Computed values

Formula; Symmetry; System; Functional; Remark; Result
CsRbPtI6; F-43m; -; AM05; doubtful; harmonic mean of the directional hole effective masses 0.871 m_e
Cd4SSeTe2; Pm, monoclinic; -; DFT-LDA; -; harmonic mean of the directional hole effective masses 0.156 m_e
YSc6InN8; C2/m, monoclinic; (001) plane strained biaxially by +3%; DFT (PBEsol); -; "harmonic mean of the directional hole effective masses 0.377 m_e; strain energy Es 25.09 meV/atom; average in-plane normal stress (+ tensile, − compressive) 10.87 GPa"
HfSnS3Se; P3m1, trigonal; +2.4% [1-100] uniaxial strain; DFT (PBEsol); -; harmonic mean of the directional hole effective masses 0.301 m_e
SrPbTi2O6; P4/mmm; at 3 GPa; r2SCAN meta-GGA; doubtful; harmonic mean of the directional hole effective masses 1.394 m_e
CuTaO3; R-3c, rhombohedral; -; DFT (PBE); doubtful; harmonic mean of the directional hole effective masses 2.325 m_e
Mo2SSe3; P-3m1; -0.75% biaxial strain in the (0001) plane; PBE+D3(BJ); -; "harmonic mean of the directional hole effective masses 1.021 m_e; strain energy Es 1.754 meV/atom; average in-plane normal stress (+ tensile, − compressive) -1.819 GPa"
HfGeZrTiO8; I-4, tetragonal; biaxially strained by +2.4% in the (001) plane, cell otherwise fixed; r2SCAN meta-GGA; -; "harmonic mean of the directional hole effective masses 2.459 m_e; strain energy Es 19.93 meV/atom; average in-plane normal stress (+ tensile, − compressive) 12.80 GPa"
HfZr2TiO8; Cmm2; -1.5% biaxial strain in the (001) plane; DFT (PBEsol); -; "harmonic mean of the directional hole effective masses 1.944 m_e; strain energy Es 6.546 meV/atom; average in-plane normal stress (+ tensile, − compressive) -5.593 GPa"
InTe; -; sheet; GLLB-SC; -; harmonic mean of the directional hole effective masses 2.445 m_e
InAlGa2S6; Cm, monoclinic; +0.75% [010] uniaxial strain; DFT (PBEsol); doubtful; harmonic mean of the directional hole effective masses 0.935 m_e
Pb2ZrSnO6; P4/mmm, tetragonal; -; WC; doubtful; harmonic mean of the directional hole effective masses 1.661 m_e
InAlN2; Cm, monoclinic; -; DFT (PBE); -; harmonic mean of the directional hole effective masses 0.500 m_e
GaAlN2; P3m1, trigonal; (0001) plane strained biaxially by -1%; DFT (PBE); -; "harmonic mean of the directional hole effective masses 0.667 m_e; strain energy Es 3.070 meV/atom; average in-plane normal stress (+ tensile, − compressive) -4.381 GPa"
LaBiAl2O6; I-42m, tetragonal; -1.5% [001] uniaxial strain; r2SCAN meta-GGA; doubtful; harmonic mean of the directional hole effective masses 1.413 m_e
Mo2S3Se; -; sheet, uniaxially strained by +0.75% along a shortest lattice vector; SCAN; -; harmonic mean of the directional hole effective masses 2.698 m_e